Calculated properties

## Ba3CeMgS6 (R-3c)
r2SCAN+rVV10 results
mean Bader charge on barium atoms: 1.49 e
mean Bader charge on cerium atoms: 1.93 e
mean Bader charge on magnesium atoms: 1.69 e
mean Bader charge on sulfur atoms: -1.35 e

## AlInScY (P4mm)
r²SCAN results
mean Bader charge on yttrium atoms: 1.33 e
mean Bader charge on scandium atoms: 1.32 e
mean Bader charge on indium atoms: -1.30 e
mean Bader charge on aluminum atoms: -1.35 e

## BaYPt2 (P4/mmm)
r²SCAN results
mean Bader charge on barium atoms: 1.18 e
mean Bader charge on yttrium atoms: 1.78 e
mean Bader charge on platinum atoms: -1.48 e

## Mg7Ca (P-6m2)
r²SCAN results
mean Bader charge on calcium atoms: 1.16 e
mean Bader charge on magnesium atoms: -0.17 e